Simulation summary

first transition state (TS1) for breaking the Si-N bond of the Si3N4 model cluster SiF$_3$-NHSiH$_3$ with H$_3$PO$_4$ in water, 2 further explicit waters, etchant at 1 mol/L, associative path; at this point: Si-O forms by B3LYP-D4/C-PCM => Si-N distance (bond to the leaving group) 1.668 Å, magnitude of the imaginary frequency 35 cm-1, Si-O distance (forming bond) 2.711 Å, angle between the forming bond and the bond to the leaving group 78 degrees
second reaction intermediate (IM2) in the aqueous-phase Si–O scission of the SiO$_2$ model cluster Si(OSiH$_3$)$_3$-OH by NH$_3$, 3 further explicit waters, etchant at 1 mol/L, associative path; at this point: adduct by B3LYP-D4/C-PCM => Si-N distance (new bond) 1.752 Å, angle between the new bond and the bond to the leaving group 121 degrees
ligand swap between SiH$_2$Cl$_2$ and Si(CH$_3$)$_3$(N(CH$_3$)$_2$) in the gas phase, forming SiHCl$_2$N(CH$_3$)$_2$ + SiH(CH$_3$)$_3$ by ωB97X-D3(BJ) => Si-N distance (new bond in the first product) 1.69 Å, Si-N Mayer bond order (new bond in the first product) 1.24, Hirshfeld charge on the Si in the first product 0.37 e, Si-H distance (new bond in the second product) 1.49 Å, Si-H Mayer bond order (new bond in the second product) 0.94, Hirshfeld charge on the Si in the second product 0.36 e
first intermediate in the aqueous cleavage of the Si-N bond of SiF2-NH in the ring SiF2NH(SiH2NH) (a cluster model of silicon nitride) by water (helped by H3PO4), 3 further explicit waters, etchant at 1 mol/L, associative path; at this point: adduct by B3LYP-D4/C-PCM => Si-N distance (bond to the leaving group) 1.787 Å, Si-O distance (new bond) 1.857 Å, angle between the new bond and the bond to the leaving group 174 degrees
second intermediate in the aqueous cleavage of the Si-N bond of Si(NH2)2-NH in the ring Si(NH2)2NH(SiH2NH) (a cluster model of silicon nitride) by water (helped by H3PO4), 3 further explicit waters, etchant at 1 mol/L, associative path; at this point: adduct by B3LYP-D4/C-PCM => Si-N distance (bond to the leaving group) 1.856 Å
the first intermediate in the aqueous cleavage of the Si-N bond of Si(NH2)3-NHBH2 (a cluster model of SiBN) by water (helped by H3PO4), 3 further explicit waters, etchant at 1 mol/L, associative path; at this point: adduct by B3LYP-D4/C-PCM => Si-N distance (bond to the leaving group) 1.753 Å, Si-O distance (new bond) 1.899 Å, angle between the new bond and the bond to the leaving group 90 degrees
the first transition state in the aqueous cleavage of the Si-N bond of Si(OH)3-NHSiH3 (a cluster model of silicon nitride) by F⁻, 4 further explicit waters, etchant at 1 mol/L, associative path; at this point: Si-F forms by B3LYP-D4/C-PCM => Si-N distance (bond to the leaving group) 1.718 Å, magnitude of the imaginary frequency 136 cm-1, Si-F distance (forming bond) 2.169 Å, angle between the forming bond and the bond to the leaving group 80 degrees
the gas-phase reaction Hf(CH3O)3Cp + cyclo[NHSiH2NHSiH2] → Hf(NHSiH2NHSiH2OCH3)(CH3O)2Cp, second reactant: a molecular model of a silazane ring of two Si; surface modeled: silicon nitride by ωB97X-D3(BJ) (remark: a structure keeps a stray imaginary mode) => Si-N distance (reacting bond in the second reactant) 1.73 Å, Si-N Mayer bond order (reacting bond in the second reactant) 1.05, Hirshfeld charge on the Si at the reaction site in the second reactant 0.42 e
second transition state in the aqueous cleavage of the Si-N bond of SiF2-NH in the ring SiF2NH(SiH2NH)3 (a cluster model of silicon nitride) by water (helped by H3PO4), 3 further explicit waters, etchant at 1 mol/L, associative path; at this point: H transfer by B3LYP-D4/C-PCM => Si-N distance (bond to the leaving group) 1.793 Å, magnitude of the imaginary frequency 668 cm-1
the fifth intermediate in the aqueous cleavage of the Si-N bond of Si(NHSiH3)(NH2)2-NHSiH3 (a cluster model of silicon nitride) by two HF, 3 further explicit waters, etchant at 1 mol/L, its parts already together, associative path; at this point: adduct by B3LYP-D4/C-PCM => Si-N distance (bond to the leaving group) 1.985 Å
transition state of the gas-phase protolysis SiH(N(CH3)2)3 + PH3 → CH3N(CH3)SiH(PH2)N(CH3)CH3 + HN(CH3)2, singlet reaction channel by ωB97X-D3(BJ) => Si-N distance (breaking bond) 1.88 Å, Si-N Mayer bond order (breaking bond) 0.71, H-P distance (breaking bond) 2.20 Å, H-P Mayer bond order (breaking bond) 0.34, Si-P distance (forming bond) 3.01 Å, Si-P Mayer bond order (forming bond) 0.42
the first transition state in the aqueous cleavage of the Si-N bond of Si(NH2)(OH)2-NH2 (a cluster model of silicon nitride) by H2F3⁻, 3 further explicit waters, etchant at 1 mol/L, associative path; at this point: Si-F forms and H transfer by B3LYP-D4/C-PCM => Si-N distance (bond to the leaving group) 1.693 Å, magnitude of the imaginary frequency 74 cm-1, Si-F distance (forming bond) 2.615 Å, angle between the forming bond and the bond to the leaving group 76 degrees